[PBEsol ΔSCF on r²SCAN+rVV10 geometries] bare Pt(111), Si atom (in C3H9Si; bonded to 3 C, and to Pt of the surface) of reacted SiHMe3 (split into C3H9Si (on Pt) and H (on Pt)), coverage 0.94 per nm² (remark: not checked against measurements; other products may be lower): core-level Si 2p3/2 binding-energy shift (relative to Si bonded to H and 3 C in gaseous SiHMe3, after adding the adsorbate-free surface's work function) = -0.99 eV